First-principles data

YOF (0001)/Pt (100) was studied in r²SCAN+rVV10 (remark: this method missed its lab check), where its film's through-thickness static dielectric constant κ equals 11.3.

BeO (11-20)/WN (10-10) was studied in r²SCAN+rVV10 (remark: this method missed its lab check), where its film's through-thickness static dielectric constant κ equals 6.70.

Within r²SCAN+rVV10, MgO (100)/WSi2 (001) (remark: this method missed its lab check) is found to have a film's through-thickness static dielectric constant κ of 9.83.

Within r²SCAN+rVV10, BaF2 (111)/Ti (0001) (remark: this method missed its lab check) is found to have a film's through-thickness static dielectric constant κ of 7.40.

rhombohedral Ga2O3 (01-12)/Nb (100) was studied in r²SCAN+rVV10 (remark: carriers leaked into the film; this method missed its lab check), where its film's through-thickness static dielectric constant κ equals 13.6.

Within r²SCAN+rVV10, Fm-3m CaF2(110) on Fm-3m Rh(110) (remark: this method missed its lab check) is found to have a film's through-thickness static dielectric constant κ of 6.93.

Within r²SCAN+rVV10, P-3m1 Mg(OH)2(0001) on Fm-3m Ni(111) (remark: this method missed its lab check) is found to have a film's through-thickness static dielectric constant κ of 4.05.

YOF (0001)/phosphorene was studied in r²SCAN+rVV10 (remark: this method missed its lab check), where its film's through-thickness static dielectric constant κ equals 11.3.

tetragonal HfO2 (001) (distorted by relaxation)/ZrN (100) was studied in r²SCAN+rVV10 (remark: this method missed its lab check), where its film's through-thickness static dielectric constant κ equals 18.6.

Within r²SCAN+rVV10, Si2CN4 (100)/Ti (0001), which rearranged (remark: this method missed its lab check) is found to have a film's through-thickness static dielectric constant κ of 5.12.

hexagonal BN (0001)/Au (111) was studied in r²SCAN+rVV10 (remark: this method missed its lab check), where its film's through-thickness static dielectric constant κ equals 3.26.

P63mc AlN(10-10) on P63/mmc Co(10-11) was studied in r²SCAN+rVV10 (remark: this method missed its lab check), where its film's through-thickness static dielectric constant κ equals 7.88.

cubic HfO2 (111)/1L MoS2 was studied in r²SCAN+rVV10 (remark: it rests on a soft mode; this method missed its lab check), where its film's through-thickness static dielectric constant κ equals 34.6.

Within r²SCAN+rVV10, YScO3 (110)/Ru (10-11) (remark: this method missed its lab check) is found to have a film's through-thickness static dielectric constant κ of 24.2.

hexagonal BN (0001)/hexagonal Co (0001) was studied in r²SCAN+rVV10 (remark: this method missed its lab check), where its film's through-thickness static dielectric constant κ equals 3.24.

BaF2 (110)/1L HfS2 was studied in r²SCAN+rVV10 (remark: this method missed its lab check), where its film's through-thickness static dielectric constant κ equals 7.40.